formula  space group  theory  net moment [μB per atom]
Zr2Se3  R-3, no. 148  r2SCAN meta-GGA  0.00
La2W2O9  P2_1/c, no. 14  r²SCAN+U  0.00
SrZnB2O5  C2  r²SCANh  0.00
Y4AsTe3  Cmmm  r2SCAN meta-GGA  0.00
GeAs4S7  P-3m1, no. 164  HSE06+D3  0.00
BaCuSF  P4/nmm, no. 129  HSE06 hybrid DFT  0.00
double perovskite Sr2CuTeO6  -  r2SCAN meta-GGA  0.00
SrCu2  P6/mmm  optB86b-vdW  0.00